DFT results

Task: estimate the r2SCAN result for the Nb-Cr compound Nb5Cr in Cmmm, no. 65 (5 GPa).
Answer: longest Cr–X distance (X = first-shell neighbor) 2.831 angstrom and ΔV/V0 -2.593 %